Simulation summary

With scalar-relativistic CCSD(T), we obtain for the isolated neutral Cd–Os diatomic system (lowest-lying state found, measured from the free-atom dissociation limit) (remark: not checked against measurements; lacks spin-orbit coupling, which matters here) a two-body interaction energy at 1.8 Å separation of 10.00 eV, a two-body interaction energy at 2 Å separation of 4.021 eV, a two-body interaction energy at 2.2 Å separation of 1.277 eV, a two-body interaction energy at 2.4 Å separation of 0.212 eV and a two-body interaction energy at 2.6 Å separation of -0.075 eV. Calculations on the isolated neutral Zn–Ir diatomic system (lowest-lying state found, measured from the free-atom dissociation limit) with scalar-relativistic PBE0 (remark: not checked against measurements) yield a two-body interaction energy at 0.35 Å separation of 8040.7 eV, a two-body interaction energy at 0.4 Å separation of 5455.9 eV, a two-body interaction energy at 0.45 Å separation of 3834.9 eV, a two-body interaction energy at 0.5 Å separation of 2757.5 eV, a two-body interaction energy at 0.6 Å separation of 1451.0 eV and a two-body interaction energy at 0.7 Å separation of 790.0 eV. Calculations on the isolated neutral P–Cu diatomic system (lowest-lying state found, measured from the free-atom dissociation limit) with scalar-relativistic r²SCAN (remark: not checked against measurements) yield a two-body interaction energy at 1.8 Å separation of -1.819 eV and a two-body interaction energy at 2 Å separation of -2.536 eV. Calculations on the isolated neutral Rb–Re diatomic system (lowest-lying state found, measured from the free-atom dissociation limit) with scalar-relativistic PBE0 (remark: not checked against measurements; lacks spin-orbit coupling, which matters here) yield a two-body interaction energy at 3 Å separation of -0.187 eV. With scalar-relativistic r²SCAN, we obtain for the isolated neutral Na–Lu diatomic system (lowest-lying state found, measured from the free-atom dissociation limit) (remark: not checked against measurements) a two-body interaction energy at 0.6 Å separation of 617.5 eV, a two-body interaction energy at 0.7 Å separation of 352.5 eV, a two-body interaction energy at 0.8 Å separation of 213.2 eV, a two-body interaction energy at 0.9 Å separation of 136.1 eV, a two-body interaction energy at 1 Å separation of 90.12 eV and a two-body interaction energy at 1.1 Å separation of 60.66 eV. Calculations on the isolated neutral Fe–Re diatomic system (lowest-lying state found, measured from the free-atom dissociation limit) with scalar-relativistic PBE0 (remark: not checked against measurements; lacks spin-orbit coupling, which matters here) yield a two-body interaction energy at 1.6 Å separation of 3.882 eV, a two-body interaction energy at 1.8 Å separation of 1.505 eV and a two-body interaction energy at 2 Å separation of -0.259 eV. With scalar-relativistic MP2, we obtain for the isolated neutral Pd–Lu diatomic system (lowest-lying state found, measured from the free-atom dissociation limit) (remark: not checked against measurements) a two-body interaction energy at 1.4 Å separation of 28.28 eV, a two-body interaction energy at 1.5 Å separation of 15.75 eV, a two-body interaction energy at 1.6 Å separation of 7.877 eV, a two-body interaction energy at 1.8 Å separation of -0.017 eV, a two-body interaction energy at 2 Å separation of -2.827 eV and a two-body interaction energy at 2.2 Å separation of -3.579 eV. Calculations on the isolated neutral Al–Ir diatomic system (lowest-lying state found, measured from the free-atom dissociation limit) with scalar-relativistic LDA (remark: not checked against measurements; lacks spin-orbit coupling, which matters here) yield a two-body interaction energy at 0.9 Å separation of 176.0 eV, a two-body interaction energy at 1 Å separation of 108.9 eV, a two-body interaction energy at 1.1 Å separation of 67.33 eV, a two-body interaction energy at 1.2 Å separation of 40.87 eV, a two-body interaction energy at 1.3 Å separation of 24.21 eV and a two-body interaction energy at 1.4 Å separation of 13.64 eV. With scalar-relativistic PBE0, we obtain for the isolated neutral Ca–Ru diatomic system (lowest-lying state found, measured from the free-atom dissociation limit) (remark: not checked against measurements) a two-body interaction energy at 0.6 Å separation of 883.1 eV, a two-body interaction energy at 0.7 Å separation of 523.0 eV, a two-body interaction energy at 0.8 Å separation of 303.3 eV, a two-body interaction energy at 0.9 Å separation of 178.7 eV, a two-body interaction energy at 1 Å separation of 107.9 eV and a two-body interaction energy at 1.1 Å separation of 66.17 eV. Calculations on the isolated neutral O–Tc diatomic system (lowest-lying state found, measured from the free-atom dissociation limit) with scalar-relativistic r²SCAN (remark: not checked against measurements) yield a two-body interaction energy at 0.45 Å separation of 938.0 eV, a two-body interaction energy at 0.5 Å separation of 696.2 eV, a two-body interaction energy at 0.6 Å separation of 385.4 eV and a two-body interaction energy at 0.7 Å separation of 208.9 eV. With scalar-relativistic PBE0, we obtain for the isolated neutral Na–Xe diatomic system (lowest-lying state found, measured from the free-atom dissociation limit) (remark: not checked against measurements) a two-body interaction energy at 0.2 Å separation of 10454.5 eV, a two-body interaction energy at 0.25 Å separation of 6449.5 eV, a two-body interaction energy at 0.3 Å separation of 4292.8 eV, a two-body interaction energy at 0.4 Å separation of 2126.5 eV, a two-body interaction energy at 0.45 Å separation of 1539.4 eV and a two-body interaction energy at 0.5 Å separation of 1142.5 eV. Calculations on a single gas-phase pair of neutral Fe atoms (lowest-lying state found, measured from the free-atom dissociation limit) with scalar-relativistic PBE0 (remark: not checked against measurements) yield a two-body interaction energy at 0.6 Å separation of 559.7 eV, a two-body interaction energy at 0.7 Å separation of 301.6 eV, a two-body interaction energy at 0.8 Å separation of 171.6 eV, a two-body interaction energy at 0.9 Å separation of 99.18 eV, a two-body interaction energy at 1 Å separation of 56.79 eV and a two-body interaction energy at 1.1 Å separation of 32.29 eV. With scalar-relativistic PBE0, we obtain for the isolated neutral Cu–Nb diatomic system (lowest-lying state found, measured from the free-atom dissociation limit) (remark: not checked against measurements) a two-body interaction energy at 0.7 Å separation of 553.5 eV, a two-body interaction energy at 0.8 Å separation of 314.8 eV, a two-body interaction energy at 0.9 Å separation of 187.8 eV, a two-body interaction energy at 1 Å separation of 115.5 eV, a two-body interaction energy at 1.1 Å separation of 71.83 eV and a two-body interaction energy at 1.2 Å separation of 44.75 eV. Calculations on an isolated pair of neutral Y and La atoms (lowest electronic state found, relative to the separate atoms) with scalar-relativistic LDA (remark: not checked against measurements) yield a two-body interaction energy at 1.4 Å separation of 52.28 eV, a two-body interaction energy at 1.5 Å separation of 34.26 eV, a two-body interaction energy at 1.6 Å separation of 22.10 eV, a two-body interaction energy at 1.8 Å separation of 8.167 eV, a two-body interaction energy at 2 Å separation of 1.280 eV and a two-body interaction energy at 2.2 Å separation of -1.617 eV. With scalar-relativistic Hartree-Fock, we obtain for an isolated pair of neutral Zn and Tl atoms (lowest electronic state found, relative to the separate atoms) (remark: not checked against measurements) a two-body interaction energy at 0.8 Å separation of 519.8 eV, a two-body interaction energy at 0.9 Å separation of 324.3 eV and a two-body interaction energy at 1 Å separation of 208.1 eV. With scalar-relativistic PBE0, we obtain for an isolated pair of neutral F and S atoms (lowest electronic state found, relative to the separate atoms) (remark: not checked against measurements) a two-body interaction energy at 0.1 Å separation of 10713.1 eV, a two-body interaction energy at 0.125 Å separation of 7522.4 eV, a two-body interaction energy at 0.15 Å separation of 5558.2 eV, a two-body interaction energy at 0.2 Å separation of 3308.0 eV, a two-body interaction energy at 0.25 Å separation of 2090.6 eV and a two-body interaction energy at 0.3 Å separation of 1380.8 eV. With scalar-relativistic r²SCAN, we obtain for the isolated neutral Br–Zr diatomic system (lowest-lying state found, measured from the free-atom dissociation limit) (remark: not checked against measurements; r2SCAN's free Zr atom has a configuration that isn't the lowest in CCSD(T)) a two-body interaction energy at 1.6 Å separation of 13.27 eV, a two-body interaction energy at 1.8 Å separation of 3.022 eV, a two-body interaction energy at 2 Å separation of -1.670 eV and a two-body interaction energy at 2.2 Å separation of -3.595 eV. Calculations on the isolated neutral Si–Hf diatomic system (lowest-lying state found, measured from the free-atom dissociation limit) with scalar-relativistic ωB97M-V (remark: not checked against measurements; lacks spin-orbit coupling, which matters here) yield a two-body interaction energy at 0.9 Å separation of 184.2 eV, a two-body interaction energy at 1 Å separation of 118.1 eV, a two-body interaction energy at 1.1 Å separation of 75.68 eV, a two-body interaction energy at 1.2 Å separation of 48.34 eV, a two-body interaction energy at 1.3 Å separation of 30.77 eV and a two-body interaction energy at 1.4 Å separation of 19.44 eV. Calculations on the isolated neutral F–V diatomic system (lowest-lying state found, measured from the free-atom dissociation limit) with scalar-relativistic r²SCAN (remark: not checked against measurements) yield a two-body interaction energy at 0.4 Å separation of 898.1 eV, a two-body interaction energy at 0.45 Å separation of 650.2 eV, a two-body interaction energy at 0.5 Å separation of 467.3 eV and a two-body interaction energy at 0.6 Å separation of 244.4 eV. Calculations on the isolated neutral Ca–Mn diatomic system (lowest-lying state found, measured from the free-atom dissociation limit) with scalar-relativistic CCSD(T) (remark: not checked against measurements; less sure, as one determinant describes the pair poorly) yield a two-body interaction energy at 1.8 Å separation of 4.218 eV, a two-body interaction energy at 2 Å separation of 3.263 eV, a two-body interaction energy at 2.2 Å separation of 2.506 eV, a two-body interaction energy at 2.4 Å separation of 1.787 eV, a two-body interaction energy at 2.6 Å separation of 1.357 eV and a two-body interaction energy at 2.8 Å separation of 0.730 eV. With scalar-relativistic CCSD(T), we obtain for an isolated pair of neutral He and Kr atoms (lowest electronic state found, relative to the separate atoms) (remark: the same calculation in r2SCAN missed its lab check on noble gases' repulsion below 80 eV) a two-body interaction energy at 0.3 Å separation of 628.2 eV, a two-body interaction energy at 0.35 Å separation of 450.8 eV, a two-body interaction energy at 0.4 Å separation of 335.7 eV, a two-body interaction energy at 0.45 Å separation of 254.6 eV, a two-body interaction energy at 0.5 Å separation of 194.7 eV and a two-body interaction energy at 0.6 Å separation of 116.4 eV. Calculations on the isolated neutral Mg–Lu diatomic system (lowest-lying state found, measured from the free-atom dissociation limit) with scalar-relativistic PBE0 (remark: not checked against measurements) yield a two-body interaction energy at 2 Å separation of 3.727 eV, a two-body interaction energy at 2.2 Å separation of 2.030 eV, a two-body interaction energy at 2.4 Å separation of 1.086 eV, a two-body interaction energy at 2.6 Å separation of 0.291 eV, a two-body interaction energy at 2.8 Å separation of -0.141 eV and a two-body interaction energy at 3 Å separation of -0.341 eV. With scalar-relativistic CCSD(T), we obtain for the isolated neutral Al–Sc diatomic system (lowest-lying state found, measured from the free-atom dissociation limit) (remark: not checked against measurements) a two-body interaction energy at 1 Å separation of 75.94 eV, a two-body interaction energy at 1.1 Å separation of 50.05 eV, a two-body interaction energy at 1.2 Å separation of 32.36 eV, a two-body interaction energy at 1.3 Å separation of 21.38 eV, a two-body interaction energy at 1.4 Å separation of 14.42 eV and a two-body interaction energy at 1.5 Å separation of 9.947 eV. Calculations on the isolated neutral Fe–Cd diatomic system (lowest-lying state found, measured from the free-atom dissociation limit) with scalar-relativistic CCSD(T) (remark: not checked against measurements) yield a two-body interaction energy at 1.5 Å separation of 19.25 eV, a two-body interaction energy at 1.6 Å separation of 12.97 eV, a two-body interaction energy at 1.8 Å separation of 5.774 eV, a two-body interaction energy at 2 Å separation of 2.602 eV, a two-body interaction energy at 2.2 Å separation of 1.280 eV and a two-body interaction energy at 2.4 Å separation of 0.808 eV.